We ran r2SCAN meta-GGA on AuSbF₆ (Fm3̄m) and found that its energy separation between the two highest valence bands is 0.00 eV.

When RbLiBaF4 (Cmcm) is calculated with r2SCAN meta-GGA, the energy separation between the two highest valence bands is 0.00 eV.